Calculations on Al2VO4 (R-3m) with r2SCAN (remark: the magnetic order is undecided) yield a net magnetic moment of 0.00 μB/atom.